Calculated properties

Calculations on the (100) facet of SrSbO₂Cl in Cmcm, orthorhombic (11.3-Å-thick slab) with DFT-HSE06 yield a calculated band gap of 2.87 eV.